Computed values

crystal; system; functional; remark; molecular ΔE_ads (negative for binding) [eV]
amorphous SiO2 with 4.1×10¹⁴ OH/cm²; "HfI4 adsorbed on a full inhibitor layer of trimethoxy(propyl)silane (bound by Si(nPr)(OMe)3 + H* → SiC5H13O2* + CH4O; 2.8 per nm²), less one molecule per cell,, 1.45 nm² supercell"; rev-vdW-DF2//r2SCAN+rVV10; "not checked against measurements; one patch of a glass that a learned potential made; the slab has a lower form"; -1.10
amorphous Si3N4 with 4.3 NH2 and 4.3 NH per nm²; "WF6 adsorbed on a full inhibitor layer of acetic acid (bound by AcOH + NH2* → C2H3O2* + NH3; 4.3 per nm²), less one molecule per cell,, 1.16 nm² cell"; optB88-vdW//r2SCAN+rVV10; "not checked against measurements; one patch of a glass that a learned potential made; the slab has a lower form"; -0.73
clean W(110); "(cyclopentadienyl)tris(dimethylamido)hafnium adsorbed on a full inhibitor layer of isopropanol (bound by iPrOH → C3H7O* + ½ H2; 4.0 per nm²), less one molecule per cell,, 1.48 nm² supercell"; optB88-vdW//r2SCAN+rVV10; not checked against measurements; -0.93